* RuCaBa2O6 in I4/m, substitutional F impurity at the O site (site 2 of 2), substitution level 1/18: DFT (r2SCAN) (remark: not the ground state) mean density of states in a window of roughly ±0.4 eV centred on EF 0.310 states/eV per atom, DOS spin polarization near EF 98.56 %, total spin magnetic moment of the cell 7 μB, largest local spin magnetic moment μ_spin 1.375 μB
* MgCa3N in Pm-3m, substitutional P impurity at the N site, substitution level 1/7: r2SCAN+D4 mean density of states in a window of roughly ±0.4 eV centred on EF 0.623 states/eV per atom
* IrLaSr in P3m1: DFT-PBEsol mean density of states in a window of roughly ±0.4 eV centred on EF 0.512 states/eV per atom
* ordered Pt3Ga0.5Al0.5 in P4/mmm: mBEEF mean density of states in a window of roughly ±0.4 eV centred on EF 0.504 states/eV per atom
* MgIn5Se8 in I-4m2: OFR2 mean density of states in a window of roughly ±0.4 eV centred on EF 0.222 states/eV per atom
* BiRh3Mg3 in R-3m: TM mean density of states in a window of roughly ±0.4 eV centred on EF 0.437 states/eV per atom
* AgNi6S8 in R-3, neutral native S interstitial, 30-atom host supercell: hybrid DFT (HSE06) mean density of states in a window of roughly ±0.4 eV centred on EF 0.343 states/eV per atom
* CoZr3Hf3Sb2 in P-62m, substitutional Sc impurity at the Hf site, doped with 11.1% scandium: WC mean density of states in a window of roughly ±0.4 eV centred on EF 0.881 states/eV per atom
* InPd7Ge2 in Fmmm, substitutional As impurity at the Ge site, substitution level 1/6: DFT-PBEsol mean density of states in a window of roughly ±0.4 eV centred on EF 0.324 states/eV per atom
* AuPd3Te8 in C2/m, neutral Te antisite on the Pd site (site 1 of 2), 36-atom host supercell: mBEEF mean density of states in a window of roughly ±0.4 eV centred on EF 0.490 states/eV per atom
* InAgYCa in F-43m, substitutional Pb impurity at the In site, substitution level 1/8: DFT (r2SCAN) mean density of states in a window of roughly ±0.4 eV centred on EF 0.460 states/eV per atom
* CuSbF6 in Fm-3m, neutral F monovacancy, 32-atom host supercell: DFT (r2SCAN) mean density of states in a window of roughly ±0.4 eV centred on EF 0.203 states/eV per atom, DOS spin polarization near EF -62.57 %, total spin magnetic moment of the cell 1 μB, largest local spin magnetic moment μ_spin 0.462 μB